Compound & Space group & System & Method & Calculated smallest direct gap [eV] \\
\hline
Mo₄SeTe₇ & P3m1, #156 & +1% uniaxial strain along [1-100], other dimensions held & rev-vdW-DF2 & 0.548 \\
InGaAlP3 & Cm & +1.6% biaxial strain in the (100) plane & DFT (PBEsol) & 1.390 \\